First-principles data

| Compound | Space group | Case | Theory | Remark | Result |
|---|---|---|---|---|---|
| Na4Si3B3O12Br | P-43n, no. 218 | - | r2SCAN+rVV10 | - | heat of formation -2.65 eV per atom |
| Ca2Ag2Bi2Ge2(OH)2S7 | P2_1/m, no. 11 | - | r2SCAN+rVV10 | - | magnetic moment 0.00 μ_B/atom |
| Sc12Co4IrSn | Immm, no. 71 | - | r2SCAN meta-GGA | - | bulk modulus B0 83 GPa |
| CsRbTeCl2F4 | P-1, no. 2 | - | r2SCAN meta-GGA | - | atomic volume 25.9 Å3/atom |
| Mo3Ge2N2 | P-6m2 | - | r2SCAN meta-GGA | - | ρ_calc 8.64 g/cc; decomposition energy ΔEd (compound minus competing phases) 229 meV per atom; cohesive energy 5.04 eV per atom; total DOS at the Fermi energy 0.48 per eV per atom |
| Hf3NbO (100) surface | Pm-3m, no. 221 | sites: 1 | RPA, on RPBE's structures | - | H adsorption energy (RPA) -0.70 eV |
| Ba2PtSi2O7 | P-421m | (001) surface | band alignment in G0W0 (on r2SCAN's bands) | the crystal distorts in a learned potential | E_vac − E_VBM (G0W0, lowest-energy surface) 4.09 eV; depth of the G0W0 conduction band minimum below the vacuum level at the most stable surface -0.26 eV |
| Sc2Os | I4/mcm | (211) surface | r2SCAN meta-GGA | - | WF 3.59 eV |